Calculated properties

With r²SCAN+rVV10 with HSE06 band edges, we obtain for the point defect Li_Mg in ordered Mg0.5Zn0.5Se in I-42d, No. 122 (remark: further charges may be stable) a PL band width W(300 K) for electron capture by the 0 state of 0.38 eV.

With r2SCAN meta-GGA, we obtain for CdSb-type zinc monoantimonide(001) (terminated by Zn over Sb) an average surface stress (fxx + fyy)/2 (positive in tension) of -0.7 N/m.

With r²SCAN with HSE06 band edges, we obtain for the point defect O_i in scheelite-type zirconium silicate (at the chemical potential limit most favorable to the defect) a formation energy (EF = Eg/2) of 3.85 eV.

In experiments on SiC (phase not stated), the ionisation energy is 6.5 eV (approximate value). With HSE06 hybrid DFT, we obtain for 8H-silicon carbide(10-10) (terminated by SiC (out of Si3C3) over Si2C2 (out of Si3C3) and Si2C2, from the bulk band edges) an ionization potential (IP) of 6.3 eV.

Calculations on Ca4Te3 in R-3m, No. 166 with r²SCAN+rVV10 yield an electronic density of states N(EF) with SO coupling of 0.14 per eV per atom.

With r²SCAN+U, we obtain for GdV2O4 in C2, No. 5 an energy above the convex hull of 54 meV per atom and a crystal density of 6.66 g cm⁻³.

Calculations on SrLaRh4(110) in F-43m, No. 216 (terminated by half a plane of Rh over SrLaRh2) with r2SCAN meta-GGA yield a WF of 3.3 eV.

Calculations on the point defect v_Te in sulvanite-type copper tantalum telluride with r²SCAN+rVV10 with HSE06 band edges yield a zero-phonon line for electron capture in charge state +1 of 1.23 eV, a Franck–Condon relaxation energy on electron trapping by the +1 charge state of 0.45 eV, a ⟨ħω⟩ (e⁻ capture, initial q = +1) of 7 meV, a lower-bound Huang-Rhys factor for capture of an electron by the defect with charge +1 of 63.5, a classical electron capture barrier for charge state +1 of 0.34 eV and a PL band maximum ħω_max for radiative capture of a CBM electron in charge state +1 of 0.78 eV.

With r²SCAN with HSE06 band edges, we obtain for the point defect N_O in yttrium oxytelluride in I4/mmm, No. 139 a (0/-) charge transition level above the VBM of 0.01 eV and a (0/-) charge transition level below the CBM of 1.64 eV.

Calculations on MgZnSi2As4(001) in I-4, No. 82 (terminated by half a plane of As over MgSi, from the bulk band edges) with r2SCAN meta-GGA yield an E_vac − E_CBM of 4.0 eV.

With r²SCAN+rVV10 with HSE06 band edges, we obtain for the point defect Li_Ca in rock-salt calcium selenide (at the chemical potential limit most favorable to the defect) (remark: further charges may be stable) a ΔEf(q = +1) with the Fermi energy at the VBM of 1.80 eV, a ΔEf(q = 0) with the Fermi energy at the VBM of 1.17 eV and a ΔEf(q = -1) with the Fermi energy at the VBM of 1.49 eV.

Calculations on the point defect C_O in Bi2(SeO3)2(SeO4) in C2/c, No. 15 (at (0.02, 0.23, 0.93), Wyckoff 8f) with r²SCAN with HSE06 band edges (remark: further charges may be stable) yield a (2+/0) charge transition level above the VBM of 2.58 eV and a (2+/0) charge transition level below the CBM of 2.41 eV.